{"formula": "half-OH, half-H terminated Ge(100)-(2×1) surface (one of each per dimer, every OH on the same side of the row) with Cl in place of 3.1 OH per nm²", "case": "removal of one surface atom as GeCl(g), 1.28 nm² supercell", "xc": "HSE06//r2SCAN+rVV10", "remark": "not checked against measurements; an upper bound", "lowest removal energy found among the sites, with any ligands supplied by the surface [eV]": 4.83}
{"formula": "initially clean, unterminated 4H-SiC(11-20) after adsorbing 11.2 nm⁻² of H", "case": "removal of one surface atom as SiH(g), 1.07 nm² supercell", "xc": "rev-vdW-DF2//r2SCAN+rVV10", "remark": "not checked against measurements; an upper bound", "lowest removal energy found among the sites, with any ligands supplied by the surface [eV]": 9.16}